Simulation summary

crystal & symmetry & case & functional & remark & result \\
\hline
gas-phase reaction Ti(NMe2)4 + NH3 → Ti(NH2)(NMe2)3 + HNMe2 & - & - & r2SCAN-D4//PBE0-D3(BJ) & not checked against measurements; the barrier from the reactants' complex may be much higher & single-step enthalpy barrier at 298 K from separated reactants 44.5 kJ mol⁻¹ \\
O vacancy near an interface of the HfO$_2$/SiO$_2$/Si(001) stack & - & 0.3 Å into the Si from interface 1, the upper (001) face of Si against SiO2, total charge 0, reaction: among the atoms of Si-Si + HCl, a step that breaks Si-Si, Hf-Cl and O-H and forms Si-H, Si-Cl and Si-H & r2SCAN+rVV10 & one path at one site in one model; an end point may not be fully relaxed; the path dips below its end; not checked against measurements & energy difference between final and initial states, E$_f$ − E$_i$ 1.08 eV \\
surface-bound SiBrI on (10$\bar{1}$1)-oriented hexagonal MoSi$_2$ with silicon termination & - & - & rev-vdW-DF2 & the surface itself rearranges; some starts fell apart, so it may be short-lived & nearest-neighbor distance from adsorbate Si to surface Si 2.38 Å; smallest bond length between Si of the adsorbate and Mo of the surface 2.49 Å; smallest bond length between I of the adsorbate and Si of the surface 2.79 Å; Br–Si bond length in the adsorbate 2.26 Å; Si–I bond length in the adsorbate 2.70 Å \\
model 2 of the polar SiO$_2$/4H-SiC interfaces & - & mean line of the regular O atoms inside the amorphous SiO2 in a stack & HSE06 ΔSCF & one small model of the interface & binding-energy separation between the O 1s core level and the 4H-SiC VBM (calibrated with one measured line) 530.98 eV \\
an antiparallel bilayer of HfSe2 sliding from AbC AcB to AbC BaC stacking & - & under a vertical pressure of 2 GPa, sites lettered from the bottom, anions in capitals & rev-vdW-DF2 & not checked against measurements & lattice constant (fixed at the monolayer value) 3.734 Å; change in the electrostatic potential offset (upper vacuum plateau minus lower) -196.4 mV; switchable out-of-plane polarization P_2D (half the absolute change in dipole per area) 0.869 pC/m; 2D elastic stiffness c$_{11}$ (single layer) 72.4 N/m; 2D elastic stiffness c$_{12}$ (single layer) 13.2 N/m \\
Si(100)-(2×1) surface with every surface dimer terminated by one H per atom & - & etch step Cl2(g) → Cl (on a further Si and a further Si) + Cl (on a further Si), with the surface's Si-Si parted (the first reaction of Cl2 near the Si-Si back bond of (*Si)SiCl3; once the site has reacted with 2 HCl), 1.18 nm² cell & transition-state theory on rev-vdW-DF2//r2SCAN+rVV10 & r2SCAN+rVV10 missed its lab check on barriers; a lower path may exist; another bond may react more easily & base-10 logarithm of the forward rate per unoccupied site in s⁻¹, from the gas at 1 Torr, 25 °C 0.7; base-10 logarithm of the forward rate per unoccupied site in s⁻¹, from the gas at 1 Torr, 250 °C 1.5; base-10 logarithm of the forward rate per unoccupied site in s⁻¹, from the gas at 1 Torr, 600 °C 2.0; log10 of the surface reaction rate constant in s⁻¹ at 25 °C, from the adsorbed state 6.6; log10 of the surface reaction rate constant in s⁻¹ at 250 °C, from the adsorbed state 8.8; log10 of the surface reaction rate constant in s⁻¹ at 600 °C, from the adsorbed state 10.0 \\
zinc oxide & - & F incorporated on the O sublattice & HSE06 & a further charge may be stable; this method missed its lab check & most positive stable charge 1 e; lowest stable net charge 0.00 e \\
gallium arsenide & - & Si–N defect pair ($\mathrm{Si_{As}}$–$\mathrm{N_{As}}$), charge -1, atom: Ga with 1 N at 2.10 Å, 1 Si at 2.42 Å and 2 As at 2.54 Å, 2.1 Å from the defect & HSE06 ΔSCF on r2SCAN geometries & such values missed their lab check, which had only other elements; one k-point can split like atoms by about 0.3 eV & Ga 2p binding energy shift with respect to the pristine bulk -0.28 eV \\
polar orthorhombic (Pca21) Hf0.5Zr0.5O2 with Sn on 6.25% of the cation sites & - & stress-free, one quasi-random Hf15Zr15Sn2O64 cell, lowest unconstrained path found for polarization reversal in 32 formula units & HSE06 on r2SCAN+rVV10 geometries & not checked against measurements & polarization switching barrier 68.0 meV per formula unit \\
beta-Si3N4 & P63/m & Ge on Si's site next to interstitial H, charge 0, spin 1/2, about Cs symmetry, nucleus: Si with 4 N at 1.71 to 1.77 Å, 2.77 Å from the atom with the most spin, mean of 2 alike & DD-PBE0 on HSE06 geometries & this charge is never the stable one & integrated spin magnetization in the atom's Voronoi volume 0.002 electrons \\
Ta at the Σ5 (310)[001] symmetric tilt grain boundary in fcc Rh & - & substituting for Rh, 1.09 solute atoms per nm² & r2SCAN + Landauer transport & this method missed its lab check on pure metals' clean boundaries; may not be converged & segregation-induced change in GB specific resistance 0.036 fΩ m²; ASR (area-specific resistance) 0.560 fΩ m²; R̄ 57.0 %; areal Landauer conductance 1.017 ×10¹⁵ S/m² \\
gaseous Co(SiCl3)(CO)4⁺ & - & doublet, cation of: tetracarbonyl(trichlorosilyl)cobalt & ωB97X-D3(BJ) & - & maximum C-Co-Si angle 176 deg \\
shorted metal-ferroelectric-metal structure of Pca2_1 Hf$_{0.5}$Zr$_{0.5}$O$_2$(111) with Ru(0001) as top and bottom electrodes & - & 6 cation planes thick, ordered alloy, hcp Ru strained to fit the film, abrupt single-domain model, polarization counted from cubic fluorite, with 1/2 N added for each outermost cation at its top interface, at the top electrode & RPBE on r2SCAN+rVV10 geometries & the same calculation in r2SCAN+rVV10 missed its lab check; includes any change in the interface's bonding & n-type Schottky barrier for P away from the electrode relative to P toward it -0.05 eV \\
orthorhombic nickel monosilicide & Pnma, no. 62 & MnP-type structure, axes b < a < c, in uniaxial strain normal to (100), lateral lattice held & r2SCAN & - & strain energy at 1.2% tensile strain 1.6 meV/atom; strain energy at 3% tensile strain 9.6 meV/atom; strain energy at 6% tensile strain 35.0 meV/atom; strain energy at 9% tensile strain 73.4 meV/atom; strain energy at 12% tensile strain 122.3 meV/atom; strain energy at 15% tensile strain 178.5 meV/atom \\
clean CoSi$_2$(111) surface with Si–Co–Si trilayer termination & - & C atom (bonded to 3 H and N; one of 6 alike) of intact adsorbed SiH(NMe2)3, coverage 0.91 per nm² & r2SCAN ΔSCF on r2SCAN+rVV10 geometries & not checked against measurements; at best metastable, as a reacted form is lower; the hole is probably overscreened in this small cell & chemical shift ΔE$_b$ of the C 1s core level, vacuum-referenced by adding the adsorbate-free surface's work function, relative to C bound to 3 H and N in an isolated HSi(NMe2)3 molecule 0.30 eV; final-state (screening) part of the C 1s shift (relative to C bonded to 3 H and N in gaseous SiH(NMe2)3, after adding the adsorbate-free surface's work function) -2.18 eV \\
cleavage of the In–Sb bond by HBr in water for the In(OH)$_2$(H$_2$O)-SbH$_2$ cluster model of InSb & - & 3 further explicit waters, etchant at 1 mol/L, its parts already together, direct path with no adduct & ωB97M-V/C-PCM//B3LYP-D4 & this method missed its lab check; the change with temperature is unreliable; a lower path may exist; the metal has fewer neighbors than in many solids, so may react far more easily than its film; the metal may hold too few waters; ωB97M-V's barriers on metals are below measured ones & log10 of the Eyring rate constant per bond (s⁻¹) at 80 °C and 1 M preassociated etchant -12.4 \\